Relaxed structures from a DFT study of N2O adsorbed on Ir(111) precovered with 3.1 acac per nm²

They can include metastable forms and reference structures, such as a clean host or a free molecule. Learned potentials proposed many of the starting structures, and made any amorphous part.

A slab (C25H35Ir150N2O11), relaxed in rev-vdW-DF2 with the first 100 atoms held:
223
Lattice="13.643 0 0 -6.8215 11.8152 0 0 0 30" pbc="T T F"
Ir 1.364 0.788 6
Ir 4.093 0.788 6
Ir 6.821 0.788 6
Ir 9.55 0.788 6
Ir 12.279 0.788 6
Ir 0 3.151 6
Ir 2.729 3.151 6
Ir 5.457 3.151 6
Ir 8.186 3.151 6
Ir 10.914 3.151 6
Ir -1.364 5.514 6
Ir 1.364 5.514 6
Ir 4.093 5.514 6
Ir 6.822 5.514 6
Ir 9.55 5.514 6
Ir -2.729 7.877 6
Ir 0 7.877 6
Ir 2.729 7.877 6
Ir 5.457 7.877 6
Ir 8.186 7.877 6
Ir -4.093 10.24 6
Ir -1.364 10.24 6
Ir 1.364 10.24 6
Ir 4.093 10.24 6
Ir 6.822 10.24 6
Ir 0 0 8.228
Ir 2.729 0 8.228
Ir 5.457 0 8.228
Ir 8.186 0 8.228
Ir 10.914 0 8.228
Ir -1.364 2.363 8.228
Ir 1.364 2.363 8.228
Ir 4.093 2.363 8.228
Ir 6.822 2.363 8.228
Ir 9.55 2.363 8.228
Ir -2.729 4.726 8.228
Ir 0 4.726 8.228
Ir 2.729 4.726 8.228
Ir 5.457 4.726 8.228
Ir 8.186 4.726 8.228
Ir -4.093 7.089 8.228
Ir -1.364 7.089 8.228
Ir 1.364 7.089 8.228
Ir 4.093 7.089 8.228
Ir 6.821 7.089 8.228
Ir -5.457 9.452 8.228
Ir -2.729 9.452 8.228
Ir 0 9.452 8.228
Ir 2.729 9.452 8.228
Ir 5.457 9.452 8.228
Ir 0 1.575 10.456
Ir 2.729 1.575 10.456
Ir 5.457 1.575 10.456
Ir 8.186 1.575 10.456
Ir 10.914 1.575 10.456
Ir -1.364 3.938 10.456
Ir 1.364 3.938 10.456
Ir 4.093 3.938 10.456
Ir 6.822 3.938 10.456
Ir 9.55 3.938 10.456
Ir -2.729 6.301 10.456
Ir 0 6.301 10.456
Ir 2.729 6.301 10.456
Ir 5.457 6.301 10.456
Ir 8.186 6.301 10.456
Ir -4.093 8.665 10.456
Ir -1.364 8.665 10.456
Ir 1.364 8.665 10.456
Ir 4.093 8.665 10.456
Ir 6.821 8.665 10.456
Ir -5.457 11.027 10.456
Ir -2.729 11.027 10.456
Ir 0 11.027 10.456
Ir 2.729 11.027 10.456
Ir 5.457 11.027 10.456
Ir 1.364 0.788 12.684
Ir 4.093 0.788 12.684
Ir 6.821 0.788 12.684
Ir 9.55 0.788 12.684
Ir 12.279 0.788 12.684
Ir 0 3.151 12.684
Ir 2.729 3.151 12.684
Ir 5.457 3.151 12.684
Ir 8.186 3.151 12.684
Ir 10.914 3.151 12.684
Ir -1.364 5.514 12.684
Ir 1.364 5.514 12.684
Ir 4.093 5.514 12.684
Ir 6.822 5.514 12.684
Ir 9.55 5.514 12.684
Ir -2.729 7.877 12.684
Ir 0 7.877 12.684
Ir 2.729 7.877 12.684
Ir 5.457 7.877 12.684
Ir 8.186 7.877 12.684
Ir -4.093 10.24 12.684
Ir -1.364 10.24 12.684
Ir 1.364 10.24 12.684
Ir 4.093 10.24 12.684
Ir 6.822 10.24 12.684
Ir 5.442 0.014 14.944
Ir 8.192 0.003 14.873
Ir 10.929 0.007 14.903
Ir 13.637 0.002 14.894
Ir 1.361 2.366 14.894
Ir 6.8 2.373 14.918
Ir 9.559 2.379 14.897
Ir 12.26 2.374 14.912
Ir -0.005 4.742 14.913
Ir 2.736 4.746 14.898
Ir 5.443 4.723 14.901
Ir 8.184 4.715 14.901
Ir -2.728 4.75 14.941
Ir 1.374 7.095 14.904
Ir 4.084 7.082 14.941
Ir 6.797 7.074 14.893
Ir 9.547 7.086 14.885
Ir 2.742 9.438 14.898
Ir -2.727 9.456 14.897
Ir -0.002 9.456 14.915
Ir 5.445 9.454 14.933
Ir 8.171 9.469 14.891
Ir -4.101 11.814 14.945
Ir 4.066 2.349 14.951
Ir -1.362 7.111 14.951
Ir 8.183 1.556 17.027
Ir 1.39 3.942 17.031
Ir 8.171 6.304 17.029
Ir 6.818 8.61 17.049
Ir 2.759 11.033 17.046
Ir 10.899 1.54 17.108
Ir -0.009 1.596 17.073
Ir 2.7 1.551 17.145
Ir -1.34 3.936 17.097
Ir 4.065 3.944 17.123
Ir 6.9 3.93 17.076
Ir -2.752 6.338 17.122
Ir -0.005 6.281 17.07
Ir -4.124 8.644 17.062
Ir -1.302 8.707 17.104
Ir 1.403 8.712 17.131
Ir 4.128 8.655 17.142
Ir -5.46 10.972 17.074
Ir 0.046 11.059 17.065
Ir 5.461 1.576 17.155
Ir 9.585 3.941 17.168
Ir 5.473 6.235 17.227
Ir -2.727 10.972 17.204
Ir 5.499 11.049 17.232
Ir 2.671 6.287 17.261
O 6.877 4.434 19.049
O 0.341 6.267 19.033
C -0.075 1.226 19.125
C 5.709 5.179 19.144
C -3.846 8.853 19.102
O -1.483 9.192 19.087
C -2.677 9.884 19.136
O -5.892 10.882 19.054
O -1.392 4.044 19.196
C 4.525 4.168 19.155
C 1.646 6.679 19.18
C 1.631 8.259 19.181
O 3.972 8.723 19.242
C 6.525 11.503 19.152
O 10.44 1.52 19.283
O 2.316 1.674 19.278
O 5.382 1.889 19.267
C 9.841 3.857 19.291
O -2.928 6.621 19.258
H -0.934 1.712 19.607
H -4.734 9.297 19.573
C 9.675 2.433 19.706
H 3.677 4.595 19.691
H 0.724 8.546 19.736
N 0.497 11.32 19.741
C 1.168 1.662 19.794
C 4.936 2.912 19.836
C 11.193 4.175 19.846
H 9.065 4.465 19.781
C -3.474 7.615 19.8
C 2.85 8.739 19.82
H 6.756 6.765 20.13
H -2.093 11.699 20.187
C 5.836 6.178 20.283
H 4.998 6.882 20.313
H 5.645 9.907 20.288
C -2.81 10.874 20.281
H -3.821 11.297 20.265
H 7.666 2.26 20.362
H 1.993 4.97 20.442
C 5.755 10.996 20.355
H 4.762 11.462 20.404
C 2.126 6.06 20.487
H 3.165 6.302 20.741
N 0.182 10.76 20.68
C 8.677 2.116 20.778
H 8.793 1.083 21.122
C 1.058 2.168 21.204
H 0.576 3.161 21.163
H -2.653 10.356 21.246
C 4.907 2.873 21.341
C -2.274 4.427 21.319
H 5.912 5.654 21.257
H 1.472 6.435 21.297
C -3.729 7.534 21.283
C 2.869 9.181 21.258
H 2.814 10.283 21.287
H 6.315 11.238 21.28
H -1.509 5.202 21.462
H 9.34 6.626 21.521
H 8.785 2.816 21.622
H -4.28 8.412 21.64
H 4.851 1.838 21.705
H 2.044 2.264 21.673
H 5.843 3.325 21.712
H 4.076 3.471 21.739
H 3.822 8.897 21.726
O -0.141 10.17 21.666
H 0.407 1.515 21.805
H -1.911 3.497 21.79
H 10.433 4.718 21.808
H -2.763 7.476 21.81
H 2.023 8.778 21.825

A slab (C25H35Ir150O10), relaxed in rev-vdW-DF2 with the first 100 atoms held:
220
Lattice="13.643 0 0 -6.8215 11.8152 0 0 0 30" pbc="T T F"
Ir 1.364 0.788 6
Ir 4.093 0.788 6
Ir 6.821 0.788 6
Ir 9.55 0.788 6
Ir 12.279 0.788 6
Ir 0 3.151 6
Ir 2.729 3.151 6
Ir 5.457 3.151 6
Ir 8.186 3.151 6
Ir 10.914 3.151 6
Ir -1.364 5.514 6
Ir 1.364 5.514 6
Ir 4.093 5.514 6
Ir 6.822 5.514 6
Ir 9.55 5.514 6
Ir -2.729 7.877 6
Ir 0 7.877 6
Ir 2.729 7.877 6
Ir 5.457 7.877 6
Ir 8.186 7.877 6
Ir -4.093 10.24 6
Ir -1.364 10.24 6
Ir 1.364 10.24 6
Ir 4.093 10.24 6
Ir 6.822 10.24 6
Ir 0 0 8.228
Ir 2.729 0 8.228
Ir 5.457 0 8.228
Ir 8.186 0 8.228
Ir 10.914 0 8.228
Ir -1.364 2.363 8.228
Ir 1.364 2.363 8.228
Ir 4.093 2.363 8.228
Ir 6.822 2.363 8.228
Ir 9.55 2.363 8.228
Ir -2.729 4.726 8.228
Ir 0 4.726 8.228
Ir 2.729 4.726 8.228
Ir 5.457 4.726 8.228
Ir 8.186 4.726 8.228
Ir -4.093 7.089 8.228
Ir -1.364 7.089 8.228
Ir 1.364 7.089 8.228
Ir 4.093 7.089 8.228
Ir 6.821 7.089 8.228
Ir -5.457 9.452 8.228
Ir -2.729 9.452 8.228
Ir 0 9.452 8.228
Ir 2.729 9.452 8.228
Ir 5.457 9.452 8.228
Ir 0 1.575 10.456
Ir 2.729 1.575 10.456
Ir 5.457 1.575 10.456
Ir 8.186 1.575 10.456
Ir 10.914 1.575 10.456
Ir -1.364 3.938 10.456
Ir 1.364 3.938 10.456
Ir 4.093 3.938 10.456
Ir 6.822 3.938 10.456
Ir 9.55 3.938 10.456
Ir -2.729 6.301 10.456
Ir 0 6.301 10.456
Ir 2.729 6.301 10.456
Ir 5.457 6.301 10.456
Ir 8.186 6.301 10.456
Ir -4.093 8.665 10.456
Ir -1.364 8.665 10.456
Ir 1.364 8.665 10.456
Ir 4.093 8.665 10.456
Ir 6.821 8.665 10.456
Ir -5.457 11.027 10.456
Ir -2.729 11.027 10.456
Ir 0 11.027 10.456
Ir 2.729 11.027 10.456
Ir 5.457 11.027 10.456
Ir 1.364 0.788 12.684
Ir 4.093 0.788 12.684
Ir 6.821 0.788 12.684
Ir 9.55 0.788 12.684
Ir 12.279 0.788 12.684
Ir 0 3.151 12.684
Ir 2.729 3.151 12.684
Ir 5.457 3.151 12.684
Ir 8.186 3.151 12.684
Ir 10.914 3.151 12.684
Ir -1.364 5.514 12.684
Ir 1.364 5.514 12.684
Ir 4.093 5.514 12.684
Ir 6.822 5.514 12.684
Ir 9.55 5.514 12.684
Ir -2.729 7.877 12.684
Ir 0 7.877 12.684
Ir 2.729 7.877 12.684
Ir 5.457 7.877 12.684
Ir 8.186 7.877 12.684
Ir -4.093 10.24 12.684
Ir -1.364 10.24 12.684
Ir 1.364 10.24 12.684
Ir 4.093 10.24 12.684
Ir 6.822 10.24 12.684
Ir 10.904 0.013 14.948
Ir 4.097 2.35 14.887
Ir 9.522 2.342 14.927
Ir 1.355 2.361 14.897
Ir 6.803 2.363 14.938
Ir 12.272 2.36 14.9
Ir 0.003 4.711 14.904
Ir 2.714 4.718 14.915
Ir 5.451 4.73 14.894
Ir 8.165 4.729 14.918
Ir 10.91 4.719 14.882
Ir -4.095 7.091 14.9
Ir -1.355 7.092 14.868
Ir 1.393 7.085 14.925
Ir 4.111 7.09 14.94
Ir 6.833 7.09 14.927
Ir -5.444 9.451 14.907
Ir -2.725 9.457 14.901
Ir 0.006 9.456 14.886
Ir 2.739 9.456 14.911
Ir 5.467 9.46 14.94
Ir -4.097 11.789 14.932
Ir -1.368 11.808 14.903
Ir 1.358 11.809 14.929
Ir 6.825 11.803 14.958
Ir 2.712 1.584 17.031
Ir 9.521 3.954 17.044
Ir -2.681 6.292 17.039
Ir 0.006 1.595 17.128
Ir 5.391 1.616 17.074
Ir 8.143 1.593 17.133
Ir 10.858 1.622 17.093
Ir 4.064 3.935 17.069
Ir 1.325 3.96 17.11
Ir -0.026 6.312 17.069
Ir 2.707 6.3 17.12
Ir 8.213 6.299 17.106
Ir 5.513 6.357 17.101
Ir -4.035 8.646 17.127
Ir -1.348 8.642 17.055
Ir 1.334 8.65 17.088
Ir 4.109 8.652 17.094
Ir -0.004 10.996 17.118
Ir 5.441 11.036 17.12
Ir -1.41 3.95 17.171
Ir 6.762 3.979 17.219
Ir 6.885 8.705 17.179
Ir -2.683 11.03 17.212
Ir 2.708 11.005 17.151
Ir -5.445 11.052 17.153
O 4.893 1.28 19.037
O 10.963 2.215 19.042
C -1.552 3.028 19.108
C 4.38 4.134 19.114
O 5.805 6.012 19.064
O -5.753 10.603 19.107
C -0.419 11.277 19.147
C -1.909 11.705 19.143
O 7.874 1.414 19.24
C -0.335 2.088 19.187
O 1.438 3.688 19.236
C 5.842 4.633 19.157
O 2.862 6.03 19.206
O 8.576 6.245 19.193
O 3.87 8.536 19.189
C -4.547 8.576 19.169
C 7.681 9.235 19.15
O 5.208 11.21 19.221
C 2.857 10.707 19.254
C 2.871 9.243 19.549
H 4.294 3.155 19.606
H -0.596 1.156 19.701
C 0.913 2.615 19.677
C 9.112 7.242 19.746
H -3.888 9.234 19.741
H -0.32 10.328 19.698
C 7.198 0.535 19.826
C 3.501 5.127 19.787
H 2.011 11.137 19.794
C 4.108 11.272 19.812
H -2.617 4.616 20.086
H -3.797 11.292 20.135
C -1.694 4.04 20.234
H 7.739 4.297 20.173
C 6.665 4.143 20.336
H -0.84 4.732 20.256
H 6.657 7.733 20.328
C 6.813 8.821 20.327
H 5.833 9.299 20.284
C -2.719 11.241 20.338
H 1.729 7.628 20.371
H 6.471 3.079 20.499
C 1.96 8.675 20.603
H -2.451 10.206 20.601
H 1.037 9.257 20.706
H 1.381 0.839 20.77
C 1.603 1.915 20.81
H 2.688 2.078 20.777
H -2.794 7.143 20.962
H 10.362 0.995 21.137
C -3.886 7.024 21.083
C 10.899 0.033 21.195
H 4.322 0.065 21.213
H -1.759 3.509 21.205
H 6.367 4.707 21.242
C 7.156 0.623 21.33
C 3.44 5.144 21.29
H 7.315 9.13 21.265
H 9.547 6.017 21.463
H 11.916 0.212 21.566
H 6.181 1.042 21.628
H 2.449 5.472 21.631
H 4.188 5.876 21.641
H 2.498 8.699 21.572
H 7.95 1.283 21.702
H 3.687 4.165 21.719
H 1.209 2.309 21.764
H -4.221 7.786 21.802
H 0.411 11.442 21.789
H 3.528 11.188 21.885
